First-principles data

## BaV₆O₁₁ (space group #194)
optB88-vdW results
net magnetization: 0.56 μB per atom

## TlAsSe₂ (space group #14), geometry: r2SCAN-rVV10
LC-ωPBE results
calculated band-gap energy: 5.52 eV